Computed values

With PBE+SOC, we obtain for the (111) surface of Au (space group Fm-3m) (7.0 Å film) a vacuum work function of 5.11 eV. In experiments on it, the work function is 5.3 eV (single crystal, (111) face).

Calculations on a (010)-oriented ordered W₀.₅Mo₀.₅ surface (space group Cmmm, #65) (8.9 Å slab) with RPBE yield a vacuum work function of 4.55 eV.